DFT results

compound & system & method & remark & result \\
\hline
amorphous Si3N4 film surface with NH2 and NH site densities of 4.3 and 4.3 nm⁻², respectively & reaction N-H* + IiPr → N* and (IiPr·H)* (IiPr = 1,3-diisopropylimidazol-2-ylidene), 2.33 nm² periodic slab model & ωB97M-V//r2SCAN+rVV10 & r2SCAN+rVV10 missed its lab check on barriers; its edge-sharing tetrahedra may be unusually reactive; one patch of a glass that a learned potential made; the slab has a lower form & reaction barrier from the adsorbed state 0.59 eV; ΔE‡ relative to the separated reactants -0.57 eV \\
amorphous SiO2 with 4.1 OH per nm² & reaction OH* + Hhfac → hfac* + H2O (Hhfac = hexafluoroacetylacetone (enol)), 1.45 nm² cell & r2SCAN+rVV10 & this method missed its lab check on barriers; one patch of a glass that a learned potential made; the slab has a lower form & reaction barrier from the adsorbed state 1.14 eV; ΔE‡ relative to the separated reactants 0.22 eV \\
otherwise clean 2×1-reconstructed Si(001) under an in-plane strain of −1.5% & reaction Cl* + H* → HCl(g) (recombinative desorption) at the two atoms of one dimer (Si-Cl and Si-H), 2.29 nm² simulation cell & HSE06-D3(BJ)//r2SCAN+rVV10 & r2SCAN+rVV10 missed its lab check on barriers; no saddle was found & activation barrier 2.82 eV \\
amorphous Al2O3 film surface with an areal OH density of 7.2/nm² & reaction OH* + FC6H4NH2 → C6H5FN* + H2O, 1.11 nm² periodic slab model & HSE06-D3(BJ)//r2SCAN+rVV10 & r2SCAN+rVV10 missed its lab check on barriers; one patch of a glass that a learned potential made; the slab has a lower form & reaction barrier from the adsorbed state 1.57 eV; ΔE‡ relative to the separated reactants 0.08 eV \\
otherwise hydrogen-covered silicon (001)-(2×1) surface & reaction AsH3(g) → AsH2* + H* (dissociative adsorption) at the two atoms of one dimer (bare Ge and bare Ge), 2.36 nm² simulation cell & r2SCAN+rVV10 & this method missed its lab check on barriers & energy barrier measured from the adsorbed state 0.61 eV; ΔETS with reactants at infinite separation as reference -0.15 eV; reverse reaction barrier 1.88 eV \\
OH-covered a-Ta2O5 with 4.7 OH nm⁻² & reaction O-H* + AlMe2(OiPr) → O-AlMe(OiPr)* + CH4 (first ligand exchange), 1.27 nm² simulation cell & rev-vdW-DF2//r2SCAN+rVV10 & r2SCAN+rVV10 missed its lab check on barriers; one patch of a glass that a learned potential made; the saddle covers only part of the step & energy barrier measured from the adsorbed state 0.57 eV; ΔETS with reactants at infinite separation as reference -1.68 eV; reverse barrier from the adsorbed products 1.74 eV \\
amorphous HfO2 film surface with an areal OH density of 6.7/nm² & reaction Si(nBu)(OH)3 → C4H11O3Si* + H* (by O-H scission; Si(nBu)(OH)3 = butyltrihydroxysilane), 1.19 nm² periodic slab model & optB88-vdW//r2SCAN+rVV10 & r2SCAN+rVV10 missed its lab check on barriers; one patch of a glass that a learned potential made; other bonds change too & reaction barrier from the adsorbed state 0.30 eV; ΔE‡ relative to the separated reactants -1.62 eV \\
bare W(110) surface & reaction HfCp(OMe)3 → Hf(OMe)3* + C5H5* (HfCp(OMe)3 = (cyclopentadienyl)trimethoxohafnium), 1.13 nm² periodic slab model & optB88-vdW//r2SCAN+rVV10 & r2SCAN+rVV10 missed its lab check on barriers & reaction barrier from the adsorbed state 1.41 eV; ΔE‡ relative to the separated reactants -1.97 eV \\
glassy Al2SiO5 & reaction Si-O + HF → Si-F + H-O of one molecule with one Si-O bond, mean of representative bonds, n = 2 & r2SCAN on r2SCAN+rVV10 geometries & barely checked against measurements; a learned potential made the glass; probably about 0.2 eV too low, to judge by coupled cluster on molecules; the search is unsure in glasses with a metal; the molecule may have easier ways to react; includes the molecule's move from another atom, where it may react more easily & activation energy Ea from the lowest-energy pre-reaction state at the bond 1.36 eV \\
glassy La2Si2O7 & reaction Si-O + H2O → Si-OH + H-O of one molecule with one Si-O bond, breaking one 1.62 Å bond picked to give a low-energy product, where the target Si has 4 bonds to O and the outgoing O has 1 to Si and 2 to La, the breaking one meeting the others at 100° and 145° & PBE0-D3(BJ) on r2SCAN+rVV10 geometries & barely checked against measurements; a learned potential made the glass; other bonds change too; probably about 0.2 eV too low, to judge by coupled cluster on molecules; the search is unsure in glasses with a metal; includes the molecule's move from another atom, where it may react more easily; a higher saddle may lie on the way & activation energy Ea from the lowest-energy pre-reaction state at the bond 1.09 eV \\
clean GaN(10-10), with one In atom in the nearest like top site that isn't bonded to the site & reaction Ga(CH3)3(g) → Ga(CH3)2* + CH3* (dissociative adsorption; Ga(CH3)2 goes to the N atom and CH3 to the Ga atom) at two bonded surface atoms (bare Ga and bare N), 1.32 nm² cell & RPBE//r2SCAN+rVV10 & r2SCAN+rVV10 missed its lab check on barriers & energy barrier measured from the adsorbed state 0.01 eV; ΔETS with reactants at infinite separation as reference -0.21 eV; reverse reaction barrier 0.90 eV \\
Ge(110), with one H on each top Ge atom & etch step (*Ge)(*GeH)GeF2 + HF(g) + H2O(g) → (*Ge)GeF3 + *GeH2 + H2O(g) (HF breaking the Ge-Ge chain bond, with H2O as the proton's relay; once the site has reacted with 1 HF), 1.36 nm² cell & HSE06-D3(BJ)//r2SCAN+rVV10 with a ωB97M-V cluster correction & r2SCAN+rVV10 missed its lab check on barriers & activation energy Ea with respect to the adsorbed reactant state 1.89 eV; saddle-point energy relative to the separated-reactant asymptote 1.07 eV; reverse barrier from the adsorbed products 1.28 eV \\
4H-SiC(000-1) with single-bilayer steps and hydrogen passivation everywhere but the reaction site & reaction Br* + H* → HBr(g) (recombinative desorption) at an atom of a step's edge and a top atom bonded to it (Si-Br and C-H), 2.62 nm² simulation cell & ωB97M-V//r2SCAN+rVV10 & r2SCAN+rVV10 missed its lab check on barriers; the saddle may be that of another motion & activation barrier 3.70 eV; reverse barrier from the adsorbed products -0.03 eV; effective energy barrier including the desorption step (largest climb from any state to any later state) 4.03 eV \\
glassy MgSiO3 & reaction Mg-O + H2O → Mg-OH + H-O of one molecule with one Mg-O bond, one typical site with d(Mg–O) = 1.99 Å, CN(attacked Mg) = 5 O, CN(leaving O) = 1 Si + 2 Mg, angles at O = 121° and 145° to this bond & PBE0-D3(BJ) on r2SCAN+rVV10 geometries & barely checked against measurements; a learned potential made the glass; other bonds change too; probably about 0.2 eV too low, to judge by coupled cluster on molecules; the search is unsure in glasses with a metal; includes the molecule's move from another atom, where it may react more easily; the attacked bond doesn't fully break; the product is barely a minimum & activation energy Ea from the lowest-energy pre-reaction state at the bond 0.83 eV \\
amorphous WO3 with 4.1 × 10¹⁴ OH/cm² (model of W native oxide) & reaction OH* + EtOH → OEt* + H2O (EtOH = ethanol), 1.46 nm² periodic slab model & optB88-vdW//r2SCAN+rVV10 & r2SCAN+rVV10 missed its lab check on barriers; one patch of a glass that a learned potential made & reaction barrier from the adsorbed state 1.40 eV; ΔE‡ relative to the separated reactants 0.39 eV \\
glassy InGaZnO4 & reaction Ga-O + H2 → Ga-H + H-O of one molecule with one Ga-O bond, for cleavage of an individual 1.89 Å Ga–O bond chosen for a low-lying transition state, target Ga bearing 5 O, departing O shared by 2 Ga and 1 Zn at 96° and 149° to that bond & r2SCAN on r2SCAN+rVV10 geometries & barely checked against measurements; a learned potential made the glass; other bonds change too; probably about 0.2 eV too low, to judge by coupled cluster on molecules; the search is unsure in glasses with a metal; reducing the cations instead may be far more favourable; includes the molecule's move from another atom, where it may react more easily; the attacked bond doesn't fully break & activation energy Ea from the lowest-energy pre-reaction state at the bond 0.12 eV \\